Computed values

Crystal  Space group  System  Theory  Remark  Result
W  Pm-3n  Rh on W's site, the lowest of the inequivalent sites  r2SCAN meta-GGA  -  Bader charge on Rh -1.11 e; Rh site moment, m(Rh) 0 μB; relaxation volume ΔV_rel -3.0 Å3; shortest rhodium-tungsten distance 2.82 Å
Rh interstitial in a-TiO2  -  charge q = +1, average of all cells  r2SCAN meta-GGA  a learned potential made the glass  atoms-in-molecules charge of Rh at the migration TS 0.73 e; saddle-point net spin moment for migration 0.0 μB; Rh nearest-neighbor distance at the top of the migration barrier 1.93 Å; saddle-point strain energy of the amorphous network during migration 1.88 eV
Mo2C  Pbcn  Rh on C's site  r2SCAN meta-GGA  -  Bader charge on Rh -0.97 e; Rh site moment, m(Rh) 0 μB; relaxation volume ΔV_rel 13.6 Å3; shortest rhodium-molybdenum distance 2.28 Å
an extra Rh atom in amorphous ZnSnO3  -  charge +3, mean over cells' lowest sites  r2SCAN meta-GGA  a learned potential made the glass  Bader charge on the Rh atom 1.40 e; net spin moment 0.0 μB
TiN  Fm-3m  interstitial Rh diffusion  r2SCAN meta-GGA  -  QB(Rh, TS) from Bader charge analysis -0.13 e; transition-state rhodium magnetic moment 0 μB; transition-state relaxation volume 24.6 Å3; minimum Rh-N distance at the transition state 1.92 Å; minimum Rh-Ti distance at the transition state 2.06 Å
MoN  Pnma  Rh on Mo's site  r2SCAN meta-GGA  -  Bader charge on Rh 0.57 e; Rh site moment, m(Rh) 0 μB; relaxation volume ΔV_rel 0.4 Å3; shortest rhodium-nitrogen distance 2.13 Å; shortest rhodium-molybdenum distance 2.70 Å
TiSi2  Cmcm  interstitial Rh  r2SCAN meta-GGA  -  Bader charge on Rh -2.80 e; Rh site moment, m(Rh) 0 μB; relaxation volume ΔV_rel 24.1 Å3; shortest rhodium-silicon distance 2.20 Å; shortest rhodium-titanium distance 2.80 Å